Nb2WCN2 (Amm2), neutral Nb vacancy (next to 2 C and 4 N), 30-atom cell by r²SCAN => electronic density of states near the Fermi level (within about 0.4 eV) 0.199 states/eV per atom
Al2CTe (R3m) by LDA (remark: doubtful: it includes the strain energy of another functional's geometry) => E_form 0.1 eV per atom
VBGe2 (P3m1) by PBEsol => unit cell dimension a 3.584 angstrom, c 5.306 angstrom, theoretical density 5.823 g/cm^3, mean distance to the closest neighbouring atom 2.214 angstrom, separation of the closest pair of atoms 2.149 angstrom
(110) beta-NiAl surface, 12.1 Å thick film by PBEsol => electronic density of states near the Fermi level (within about 0.2 eV) 0.474 states/eV per atom
Ti2NbCAs2 (P3m1), titanium-site bismuth (6-fold site), on 1 of 8 sublattice sites by PBEsol => energy of substitution 3.5 eV
Zr3N4 (I-43d) by PBEsol => bulk elastic modulus 113 GPa [experiment: Zr3N4 (cubic, I-43d): bulk modulus = 224 GPa]
(101) Ni2B surface (I4/mcm), 4.8 Å thick film by r²SCAN => surface energy γ 2.4 J m-2
GeSi3C3Sn (P3m1), Al substituting for Ge, 1 in 4 by PET-OMat-S (machine-learned potential) => energy of substitution 0.0 eV
(110) half-Heusler ScNiSb surface, 10.7 Å thick film by r²SCAN => mean distance to the closest neighbouring atom 2.552 angstrom, vertical distance between the film's topmost and bottommost nuclei 8.873 angstrom, separation of the closest pair of atoms 2.423 angstrom
CsCl-type RuSi (Pm-3m), Pd substituting for Ru, 6.25% Pd by PBEsol => electronic density of states near the Fermi level (within about 0.4 eV) 0.267 states/eV per atom
ordered Na5InSe3.5S0.5 (Pm) by vdW-DF-cx => volume per atom 26 Å3/atom
Co3NiSi8 (I4/mmm), nickel-site copper, on 1 of 4 sublattice sites by AM05 => electronic density of states near the Fermi level (within about 0.4 eV) 0.250 states/eV per atom
GaAl5As6 (Pmm2) by PBE => average ε∞ 10.26, direction-averaged n(0) 3.203
MgCdZn4O6 (Cm) by PBE => hole effective mass (harmonic mean over directions) 0.529 mₑ, enthalpy of mixing ΔH_mix from the Cm end members MgZn2O3 and CdZn2O3 -0.806 meV/atom
(001) Ni3Zn2Sn2 surface (C2/m), 14.1 Å thick film by PBEsol => electronic density of states near the Fermi level (within about 0.2 eV) 0.475 states/eV per atom
(11-20) FeNiTe2 surface (P-3m1), 5.8 Å thick film by PBEsol (remark: doubtful) => surface energy γ 0.8 J m-2
VZr2NbO8 (I-4) by rev-vdW-DF2 (remark: doubtful: it includes the strain energy of another functional's geometry) => E_form -3.1 eV per atom
Mo3Se5S, two-dimensional crystal by PBE (remark: doubtful) => electron affinity χ 4.0 eV
RuPb2 (P42/mnm) by PBE (remark: doubtful) => electronic density of states near the Fermi level (within about 0.2 eV) 0.351 states/eV per atom
ordered YGa0.5Sc4.5N6 (C2/m) by PBEsol => theoretical band gap Eg 0.1 eV
GeAsSe, two-dimensional crystal by PBE+D3(BJ) => ionisation energy 5.6 eV
CuHfTiSb3 (Pmm2), neutral antisite hafnium on the titanium sublattice, 24 atoms per supercell, pure elements as reference by SevenNet-0 (machine-learned potential) => energy of formation 0.1 eV
VWN2 (Pmm2), vanadium-site titanium, on 1 of 8 sublattice sites by AM05 => electronic density of states near the Fermi level (within about 0.4 eV) 0.404 states/eV per atom
SnSb2Te4, sheet by PBEsol => ionisation energy 4.9 eV